DFT results

Ruddlesden-Popper Sr3Ti2O7, (001) film at +2% biaxial strain, space group Cmc21, the ideal Ruddlesden-Popper cell's axes a ≤ b by PBEsol (remark: the same calculation in PBEsol on the r2SCAN+rVV10 structure missed its lab check; functionals give different space groups) → optical dielectric constant along the a axis 5.27, ion-clamped dielectric constant along b 5.27, c-axis electronic dielectric constant 5.21
thermal ALD of CuAl2 on Al-terminated θ-CuAl2(001) from [CuCl]3, then AlI3, then H2, doses: 10 Pa for 2 s then 100 Pa for 10 s then 100 Pa for 10 s, with 5 s purges by a mean-field microkinetic model on RPBE//rev-vdW-DF2 (worse than guessing on published processes) (remark: this model missed its lab check; growth from the precursor alone may be false; saturation is unsure, as dense layers rebuild the surface; etching; that may be false, as this functional puts deposition too far uphill; the cycles swing, perhaps falsely, and their mean is taken; etching may be this functional's error) → net Al GPC at 400 °C -2.9 atoms/nm², net Cu GPC at 400 °C -0.21 atoms/nm²
a free-standing (011) film of 8 cation layers cut from polar orthorhombic (Pca21) Hf0.5Zr0.5O2, polar axis c, Hf and Zr in alternate planes, with 1 × (Cl⁻ added on the positive face and H⁺ added on the negative face) per 37 Å² cell by LDA on r2SCAN+rVV10 geometries (remark: not checked against measurements; sensitive to the arrangement of H) → vacuum level difference between the polar faces (positive minus negative) 2.42 eV
adlayer of atomic Al on Al-terminated γ-TiAl(110), simulation cell of 1.37 nm² in the surface plane by r2SCAN+rVV10//rev-vdW-DF2 (remark: not checked against measurements; lies above a mixture of thinner and denser layers in rev-vdW-DF2; the slab's lower magnetic state isn't used) → mean formation energy per adsorbate at 2.2 per nm², against Al(s) -0.05 eV, mean formation energy per adsorbate at 4.4 per nm², against Al(s) -0.06 eV, mean formation energy per adsorbate at 6.6 per nm², against Al(s) -0.07 eV, mean formation energy per adsorbate at 13.1 per nm², against Al(s) -0.10 eV, mean formation energy per adsorbate at 15.3 per nm², against Al(s) -0.10 eV
polar Pca2₁ phase of Hf₀.₅Zr₀.₅O₂ with 6.25 cat.% La and 6.25 cat.% P, 0 GPa, Hf₁₄Zr₁₄La₂P₂O₆₄ quasirandom supercell, single configuration by r2SCAN+rVV10 (remark: the polar phase is strongly distorted; a more distorted form of the stress-free polar phase is lower) → effective coordination number of lanthanum 6.7, average first-shell bond length of La 2.380 Å, effective coordination number of hafnium 6.2, average first-shell bond length of Hf 2.114 Å, effective coordination number of zirconium 6.4, average first-shell bond length of Zr 2.141 Å
wurtzite ZnO (No. 186), Zn-site Na (Na(Zn)), net charge -1 e by r2SCAN → Na self-force constant along the softest principal axis 6.1 eV/Å², intermediate principal on-site spring constant k_mid of sodium 7.1 eV/Å², on-site force constant of Na along the stiffest direction 7.1 eV/Å²
β-MgPd3 (Pm-3m), r2SCAN structure by LAK + Boltzmann transport with a constant mean free path (remark: the same calculation in r2SCAN missed its lab check) → normal Hall coefficient at 295 K (low field, negative for n-type conduction) -0.216 ×10⁻¹⁰ m³/C
a shorted capacitor of wurtzite Al0.67Sc0.33N (0001) between Al(111) electrodes, 8 cation planes thick, ordered alloy with zigzag chains of the rarer cation, fcc Al strained to fit the film, abrupt single-domain model, with 1/3 O added for each outermost cation at its top interface, at the top electrode by RPBE on r2SCAN+rVV10 geometries (remark: the same calculation in r2SCAN+rVV10 missed its lab check; an electrode reconstructed; includes any change in the interface's bonding) → ΔΦ_B for electrons (P away from electrode − P toward electrode) 1.04 eV
Ca-doped monoclinic HfO₂ (P21/c) with Ca on 6.25% of cation sites and charge-compensating vacancies on 3.12% of O sites, in-plane lattice fixed to the polar phase's (001) plane at 0% biaxial strain, most stable orientation of this phase, one Hf₃₀Ca₂O₆₂ special quasirandom structure by r2SCAN+rVV10 → average QTAIM atomic charge of Ca 1.57 e, average QTAIM atomic charge of Hf 2.71 e, average QTAIM atomic charge of O -1.36 e
breakdown of CCHCHCC(C)O already adsorbed on iridium (111) into CCHCHC* and CCO* by RPBE//rev-vdW-DF2 (remark: not checked against measurements) → reaction energy E_rxn, non-interacting separate adsorbates -0.43 eV
the gas-phase reaction Se(OMe)2 → Se(OMe) + OMe by ωB97M(2)//PBE0-D3(BJ) (remark: not checked against measurements) → reaction enthalpy for bond cleavage at 298 K 246.0 kJ mol⁻¹
clean Mo(110), reaction MoCp2H2 → C10H11Mo* + H* (by C-H scission; MoCp2H2 = bis(cyclopentadienyl)dihydridomolybdenum), 1.12 nm² surface unit cell, gas-phase pressure of 10 Pa by transition-state theory on r2SCAN+rVV10 (remark: this method missed its lab check on sticking probabilities; the adsorbed molecule has a nearly broken bond; with estimated vibrations) → base-10 logarithm of the Arrhenius A factor for reaction from the adsorbed precursor state in s⁻¹ at 250 °C 13.1, log10 of the surface reaction rate constant relative to the adsorbed state, k in s⁻¹, T = 250 °C 9.3
wurtzite Al₀.₈₃Sc₀.₁₇N alloyed with Gd at 2.08% of the cation sites, 0 GPa, Al₃₉Sc₈GdN₄₈ quasirandom supercell, single configuration by r2SCAN (remark: the same calculation in r2SCAN+rVV10 missed its lab check) → ε_∞,⊥ 4.67, optical dielectric constant along the c-axis 4.85
Si cluster model SiH₂(SiH₃)-H undergoing Si-H oxidation by aqueous HO₂⁻, 3 additional explicit water molecules, 1 M etchant, stepwise oxidation by r2SCAN-D4/SMD//B3LYP-D4 (remark: this method missed its lab check) → ΔG(separated reactants → reactant complex) at 25 °C 25.4 kJ mol⁻¹, G_rel of the 1st TS (forming Si–O bond, 25 °C, zero at separated reactants) 29.5 kJ mol⁻¹, free energy of the adduct intermediate relative to the isolated reactants at 25 °C 20.2 kJ mol⁻¹, relative Gibbs energy of TS2 at 25 °C (forming H-O, breaking Si-H and O-O, transferring H, separated reactants = 0) 38.5 kJ mol⁻¹, Gibbs free energy of the product complex relative to the separated reactants at 25 °C -415.3 kJ mol⁻¹
3C-SiC (F-43m), Mg on Si's site by r2SCAN → number of unpaired spins in charge state -1 1, number of unpaired spins in charge state -2 0.0
gas-phase dissociation InMe2(OtBu)⁺ → InMe(OtBu)⁺ + CH3 by ωB97M-V//ωB97X-D3(BJ) (remark: not checked against measurements) → 0 K dissociation energy 0.92 eV
sudburyite (PdSb), crystal structure from r2SCAN by PBEsol + Boltzmann transport with a constant relaxation time (remark: the same calculation in r2SCAN missed its lab check on Hall coefficients for a constant mean free path) → low-field ordinary Hall constant at 295 K for a field applied along the a direction (positive if hole-like) -0.208 ×10⁻¹⁰ m³/C, low-field ordinary Hall coefficient R_H at 295 K for B ∥ c -1.16 ×10⁻¹⁰ m³/C, direction-averaged ordinary low-field Hall coefficient R_H at 295 K (negative for electrons) -0.526 ×10⁻¹⁰ m³/C
La-doped monoclinic ZrO₂ (P21/c) with La on 12.5% of cation sites and charge-compensating vacancies on 3.12% of O sites, in-plane lattice fixed to the polar phase's (001) plane at 0% biaxial strain, most stable orientation of this phase, one Zr₂₈La₄O₆₂ special quasirandom structure by r2SCAN (remark: not checked against measurements) → average clamped static dielectric constant 21.3, static permittivity normal to the film at fixed strain, with its long axis along the film's normal and its twofold axis in the film's plane 18.6, mean optical dielectric constant 4.76, smallest principal component of the clamped static dielectric tensor 18.4, intermediate principal static dielectric constant (strain-clamped) 22.1, largest principal static dielectric constant at fixed strain 23.3
In-Ga-Zn oxide (amorphous, 2:1:3 metal atomic ratio), In atom (bonded to 6 O; to 5 O without the defect; 3.84 Å from the defect) at interstitial H (charge -1; as H on metal; nearest metals Zn at 1.6 Å, Zn at 1.7 Å, In at 2.9 Å, In at 3.1 Å and Zn at 3.3 Å) by HSE06 on r2SCAN geometries (remark: such values missed their lab check, which had only other elements; a learned potential made the glass; usually not the lowest form at this charge) → ¹¹⁵In quadrupolar coupling constant C_Q 174 MHz
CdMe2 adsorbed on bare Cu(111), coverage 1.14 per nm², intact by r2SCAN+rVV10 (remark: at best metastable, as a reacted form is lower in r2SCAN+rVV10) → distortion energy of the surface on adsorption 0.01 eV, adsorbate deformation energy 0.21 eV, E_int between the deformed adsorbate and surface -1.11 eV, ΔE_c,nl on adsorption (nonlocal dispersion term) -0.42 eV
amorphous Si3N4 with 4.3 NH2 and 4.3 NH per nm² versus amorphous SiO2 with 4.1 OH per nm², initial uptake of MoCl5 after the inhibitor bis(dimethylamino)dimethylsilane (100 Pa; a full layer wherever it stays), precursor at 10 Pa by transition-state theory on rev-vdW-DF2//r2SCAN+rVV10 (no better than guessing on published processes) (remark: this method missed its lab check on sticking probabilities; first steps on ideal surfaces, not a film's selectivity; one patch of a glass that a learned potential made; the slab has a lower form; this approach missed its lab check on selectivity) → orders of magnitude by which the uptake rate on Si₃N₄ exceeds that on SiO₂ at 250 °C 9.2
reaction ring-C6* → chain-C6* on Si-terminated PtSi(011) (axes b < a < c), chain-C6: a chain of bare carbon atoms, ring-C6: a ring of bare carbon atoms by optB88-vdW//rev-vdW-DF2 (remark: the same calculation in rev-vdW-DF2 missed its lab check; the surface itself rearranges) → reaction barrier measured from the adsorbed reactant 0.32 eV
the gas-phase dissociative electron attachment e⁻ + Mo(acac) → Mo⁻ + acac, acac: acetylacetonato by B2GP-PLYP-D3(BJ)//ωB97X-D3(BJ) (remark: not checked against measurements; a ground state's spin is unsure) → thermodynamic threshold energy at 0 K 2.73 eV
GaF₃(01-12) at its fivefold site, reaction Ga* + 3 F* + Al(CH3)3(g) → Ga vacancy + GaF2(CH3)(g) + AlF(CH3)2(g) at a top Ga atom (originally bonded to 5 F), lateral cell area of 2.01 nm² by rev-vdW-DF2//r2SCAN+rVV10 (remark: r2SCAN+rVV10 missed its lab check on which materials etch) → overall reaction energy per atom removed 2.10 eV